Simulation summary

formula	system	theory	remark	result
third intermediate in the aqueous cleavage of the Si-N bond of Si(NH2)2(OH)-NHSiH3 (a cluster model of silicon nitride) by water (helped by H2PO4⁻)	3 further explicit waters, etchant at 1 mol/L, associative path; at this point: adduct	B3LYP-D4/C-PCM	-	Si-N distance (bond to the leaving group) 1.773 Å
the first transition state in the aqueous cleavage of the Si-N bond of SiF3-NHSiH3 (a cluster model of silicon nitride) by HF2⁻	3 further explicit waters, etchant at 1 mol/L, associative path; at this point: Si-F forms	B3LYP-D4/C-PCM	the vibrations don't confirm a saddle	Si-N distance (bond to the leaving group) 1.662 Å; magnitude of the imaginary frequency 27 cm-1; Si-F distance (forming bond) 3.114 Å; angle between the forming bond and the bond to the leaving group 65 degrees